Simulation summary

Calculations on In₃Ga₅P₈ (Pm, #6) with DFT (r2SCAN) yield a hole mass (harmonic mean over directions) of 0.265 m_e.
With r2SCAN+D3(BJ), we obtain for Rb₂CaH₂Cl₂ (P4/mmm, #123) (lattice parameters set to K₂CaH₂Cl₂ values) (remark: doubtful) a hole mass (harmonic mean over directions) of 1.958 m_e.
With vdW-DF2, we obtain for CdHgCl₂Br₂ (P2₁/m, #11) ([010] axis strained uniaxially by +1.6%) a hole mass (harmonic mean over directions) of 1.202 m_e.
With DFT (PBEsol), we obtain for Mg₂LaTaO₆ (C2/m, #12) (remark: doubtful) a hole mass (harmonic mean over directions) of 1.711 m_e.